Computed values

## Ca6ZrS8 [Fm-3m]
r2SCAN results
isochoric specific heat at 298 K: 0.583 J/(g K)

## MgTiRhGa [F-43m]
r2SCAN results
remark: signs depend on the cell's orientation
piezoelectric stress coefficient (e14): -0.64 C/m²

## MgMnVF6 [P4_2nm]
r²SCAN+U results
vibrational free energy (50 K): 53 meV/atom
vibrational free energy (100 K): 51 meV/atom
vibrational free energy (200 K): 41 meV/atom
vibrational free energy (298 K): 22 meV/atom
vibrational free energy (600 K): -75 meV/atom
vibrational free energy (1000 K): -261 meV/atom

## alpha-KHF2
r2SCAN results
rms displacement along one axis at 0 K (K): 0.062 Å
rms displacement along one axis at 0 K (H): 0.126 Å
rms displacement along one axis at 0 K (F): 0.076 Å